Simulation summary

r2SCAN on rescaled PBEsol geometries predicts that cleavage through a sheet of P on Co sites in the (0001) plane of Co (P63/mmc) (4.78 P per nm² or 1 per 4 primitive cells of the plane, neutral cell, cut between atomic planes 1.98 Å apart) (remark: the same calculation in PBEsol missed its lab check) has a change in the relaxed work of separation per P atom (its segregation energy from the crystal to the new surface, negative if it embrittles) of -1.09 eV and a relative change in the relaxed work of separation (from the pure crystal's) of -18.9 %.
r²SCAN predicts that cleavage through a sheet of P on N sites in the (10-10) plane of AlN (P63mc) (wurtzite structure, 1.62 P per nm² or 1 per 4 primitive cells of the plane, neutral cell, cut between atomic planes 1.79 Å apart, with Al and N outermost on both sides) (remark: not checked against measurements; may depend on the slab's thickness) has a change in the relaxed work of separation per P atom (its segregation energy from the crystal to the new surface, negative if it embrittles) of -2.97 eV, a relative change in the relaxed work of separation (from the pure crystal's) of -15.9 % and a relaxed work of separation (both faces together) of 4.07 J/m².